Simulation summary

## bixbyite In2O3, Zr_{In}–F_{i}, charge +1, spin 1/2, on the In site with 6 O at a mean 2.19 Å, about C1 symmetry, nucleus: In with 6 O at 2.11 to 2.24 Å, 4.62 Å from the atom with the most spin
r2SCAN on HSE06 geometries results
remark: a lower, rearranged state exists
e²Qq/h of ¹¹⁵In: 99.6 MHz
spin-up minus spin-down electron count in the atom's Voronoi cell: 0.001 electrons